Computed values

crystal; case; functional; remark; NQCC C_Q for ¹⁷O [MHz]
am-InGaZnO4; "O atom (bonded to 1 In, 2 Ga and 1 Zn; to 1 In and 2 Ga without the defect; 3.10 Å from the defect) at an O vacancy holding one H (charge -1; as H on metal; the missing O was bonded to 1 In and 2 Ga; nearest metals Ga at 1.5 Å, Zn at 1.6 Å, Zn at 2.3 Å, Ga at 2.5 Å and Ga at 3.0 Å)"; HSE06 on r2SCAN geometries; "such values missed their lab check; a learned potential made the glass; metals trap two of the electrons, and in HSE06 such forms are almost never as stable as charge +1"; 3.47